Calculated properties

Calculations on the reaction H* + H* → H2(g) (recombinative desorption) with one atom from each of two neighbouring top atoms that aren't dimerised (SiH-H and SiH-H) on H-covered Ge(001)-2×1, with its top layer of Si (2.56 nm² simulation cell) with transition-state theory on ωB97M-V//r2SCAN+rVV10 (remark: r2SCAN+rVV10 missed its lab check on barriers; a lower path may exist) yield a log10 of the rate coefficient for crossing the barrier, in s⁻¹, at 300 °C of -11.7, a log10 of the rate coefficient for crossing the barrier, in s⁻¹, at 400 °C of -7.6 and a log10 of the rate coefficient for crossing the barrier, in s⁻¹, at 500 °C of -4.6.

With transition-state theory on ωB97M-V//r2SCAN+rVV10, we obtain for the reaction O-H* + SiMe3(OMe) → O-SiMe2(OMe)* + CH4 (first ligand exchange) on amorphous SiO2 with an areal OH density of 4.1 groups/nm² (1.45 nm² simulation cell) (remark: r2SCAN+rVV10 missed its lab check on barriers; a higher saddle may lie on the way; one patch of a glass that a learned potential made; the reference surface relaxed to a lower form) a log10 k_ads→TS (k in s⁻¹) at 100 °C of -14.0, a log10 k_ads→TS (k in s⁻¹) at 200 °C of -8.5, a log10 k_ads→TS (k in s⁻¹) at 300 °C of -4.9 and a log10 k_ads→TS (k in s⁻¹) at 400 °C of -2.4.